Computed values

When oxygen substituting for carbon in zinc-blende SiC (in the q = +2 charge state) is calculated with r2SCAN + T-matrix (remark: not checked against measurements; the defect's scattering is probably a little low; a weak resonance can come from the cell's size), the phonon frequency at the scattering resonance is 6.0 THz.